r2SCAN+rVV10 predicts that hexagonal RbHgSb (space group P63/mmc) has a bulk modulus of 26 GPa.